DFT results

Ba6Te3SeS2 [C2/m] by r²SCAN+rVV10 shifted to the HSE06 gap -> theoretical absorption onset relative to the band gap 0.37 eV, direct absorption onset at α = 10 μm⁻¹ 3.01 eV, coefficient of direct absorption for 589 nm light 0.00 per μm, ideal solar conversion efficiency of a 0.5 micron thick PV cell without phonon-assisted absorption 7.0 %
Cs₂ScF₅ [P4/mmm, tetragonal] by DFT-HSE06 -> theoretical band gap E_g 8.30 eV